[HSE06] Tl2InTiCl6 (R-3), Br substituting for Cl, 1 in 18: calculated gap between filled and empty levels = 2.595 eV, net spin moment of the cell = 3 μB, largest spin moment on one atom = 0.873 μB
[rev-vdW-DF2] WMoO₄ (P6̄m2, No. 187), neutral tungsten monovacancy (V_W), under +2% of biaxial strain in the (0001) plane, 24-atom cell: calculated gap between filled and empty levels = 0.000 eV
[r2SCAN] TlSe-type InGaTe₂, tin on the tellurium site (Sn_Te), 1 in 16: calculated gap between filled and empty levels = 0.180 eV
[HSE06] Ga₇P₂As₂Sb₃ (Cm, No. 8): calculated gap between filled and empty levels = 0.165 eV
[HSE06] Ag2CdSnSe4 (Pm), In substituting for Cd, 1 in 4: calculated gap between filled and empty levels = 0.000 eV
[PBEsol] Ba2SrB2O6 (R-3m), Si substituting for B, 1 in 8: calculated gap between filled and empty levels = 1.157 eV
[AM05] Ba₅Bi₃O (Fmmm, No. 69), neutral bismuth monovacancy (V_Bi) (site 3 of 3), 36-atom cell (remark: doubtful: a missing or small moment may come from starting with too little spin, or none): calculated gap between filled and empty levels = 0.000 eV
[r2SCAN] CaMgSn (P4/nmm, No. 129), germanium on the tin site (Ge_Sn), 1 in 8: calculated gap between filled and empty levels = 0.106 eV